Formula; System; Theory; Remark; Result
perovskite CaTiO3 with 1 La for Ca and 1 Na for Ca in 8 formula units; lowest arrangement found, stress-free, space group Pm, pseudocubic axes a ≤ b ≤ c; PBEsol on r2SCAN+rVV10 geometries; not checked against measurements; "mean Born effective charge of Ca along a 2.45 e; mean Born effective charge of Ca along b 2.49 e; mean Born effective charge of Ca along c 2.48 e; mean Born effective charge of Na along a 1.12 e; mean Born effective charge of Na along b 1.17 e; mean Born effective charge of Na along c 1.05 e"
(Ba, Zr) co-substituted perovskite CaTiO3 (4 Ba on Ca sites and 4 Zr on Ti sites per 8 formula units); single SQS, zero stress, space group P1, pseudocubic axes with a ≤ b ≤ c; PBEsol on r2SCAN+rVV10 geometries; not checked against measurements; "mean Born effective charge of Ca along a 2.56 e; mean Born effective charge of Ca along b 2.58 e; mean Born effective charge of Ca along c 2.51 e; mean Born effective charge of Ba along a 2.69 e; mean Born effective charge of Ba along b 2.71 e; mean Born effective charge of Ba along c 2.84 e"